Computed values

formula	space group	case	method	calculated bandgap [eV]
Mo<sub>5</sub>Ag<sub>2</sub>	Fmmm	-0.75% (001) biaxial strain	r2SCAN meta-GGA	0.00